Calculated properties

We ran optB88-vdW//rev-vdW-DF2 on the elementary step CHCHCHCHC* + O* → CCHCHCHC* + OH* on Ru(10-15) (remark: the same calculation in rev-vdW-DF2 missed its lab check) and found that its energy barrier measured from the isolated adsorbed reactants is 1.42 eV.
When the elementary step N$_{2}$H$_{4}$* + F* → NH$_{2}$NH* + HF* on Mo(321) is calculated with optB88-vdW//rev-vdW-DF2 (remark: the same calculation in rev-vdW-DF2 missed its lab check), the energy barrier measured from the isolated adsorbed reactants is 1.35 eV.
When the elementary step Rh(C$_{2}$H$_{5}$)(CO)$_{2}$* + H* → Rh(CO)$_{2}$* + C$_{2}$H$_{6}$* on Rh(111) is calculated with r²SCAN+rVV10//rev-vdW-DF2 (remark: the same calculation in rev-vdW-DF2 missed its lab check; the slab's lower magnetic state isn't used), the energy barrier measured from the isolated adsorbed reactants is 1.38 eV.